Computed values

According to r2SCAN+rVV10 with spin–orbit coupling, free-standing monolayer WS2 (2H) under 4% biaxial tension (remark: such values missed their lab check) has a valence band maximum vs. vacuum of -5.67 eV.
At the r2SCAN+rVV10 level, free-standing monolayer 2H-MoS2 (remark: such values missed their lab check) shows a valence band maximum vs. vacuum of -6.16 eV.
At the HSE06//r2SCAN+rVV10 level, bare AlN(10-10) (remark: a thin slab's edges, which may be those of its other face) shows a VBM vs. vacuum of -6.30 eV and a conduction band edge energy on the absolute vacuum scale of -2.42 eV.
At the rev-vdW-DF2 level, free-standing monolayer GaS (remark: such values missed their lab check) shows a valence band maximum vs. vacuum of -6.45 eV.
According to dielectric-dependent range-separated hybrid r2SCAN, free-standing monolayer 1T-SnS2 (remark: such values missed their lab check) has a valence band maximum vs. vacuum of -8.03 eV.
At the HSE06//r2SCAN+rVV10 level, α-cristobalite SiO2(101) with 4.9 single silanols per nm² (remark: a thin slab's edges, which may be those of its other face) shows a VBM vs. vacuum of -9.17 eV and a conduction band edge energy on the absolute vacuum scale of -1.40 eV.
According to r2SCAN+rVV10, free-standing monolayer MoSSe (Janus 2H) (remark: such values missed their lab check) has a valence band maximum vs. vacuum of -5.88 eV.
At the HSE06//r2SCAN+rVV10 level, Si0.5Ge0.5(100)-(2×1), with one H on each dimer atom (remark: one random arrangement of the alloy; a thin slab's edges, which may be those of its other face) shows a VBM vs. vacuum of -5.22 eV and a conduction band edge energy on the absolute vacuum scale of -3.40 eV.
At the r2SCAN+rVV10 level, free-standing monolayer 1T-HfSe2 (remark: such values missed their lab check) shows a valence band maximum vs. vacuum of -5.90 eV.
According to r2SCAN+rVV10, free-standing monolayer 1T-ZrSe2 (remark: such values missed their lab check) has a valence band maximum vs. vacuum of -5.99 eV.
At the HSE06+D3(BJ)//r2SCAN+rVV10 level, monolayer MoSe2 (remark: a thin slab's edges, which may be those of its other face) shows a valence band maximum relative to the vacuum level of -5.72 eV and a conduction band minimum relative to the vacuum level of -3.81 eV.
At the r2SCAN+rVV10 with spin–orbit coupling level, free-standing monolayer antimonene (buckled honeycomb) (remark: such values missed their lab check) shows a valence band maximum vs. vacuum of -4.80 eV.